{"formula": "hexagonal InN", "case": "H on the N site, in the q = +2 charge state", "xc": "r2SCAN meta-GGA", "remark": "rough, as an atom is too loosely held to be harmonic", "k_stretch(H–In) for the 3 nearest In atoms [eV/Å²]": -0.8, "spring constant along the line from hydrogen to the 4th closest indium atom [eV/Å²]": -0.8}